Calculated properties

HISS run on Se vacancy with added 2 H near the interface of amorphous HfO2 on monolayer WSe2, at a depth of 1.6 Å in single-layer WSe2 from interface 1 (remark: one site in one model; the same calculation in HSE06 missed its lab check) finished: trap energy above the valence band of 1L WSe2, +2/+1 transition = 0.26 eV, trap energy above the valence band of 1L WSe2, +1/0 transition = 0.86 eV, trap energy above the valence band of 1L WSe2, 0/-1 transition = 1.00 eV, trap energy above the valence band of 1L WSe2, -2/-3 transition = 1.75 eV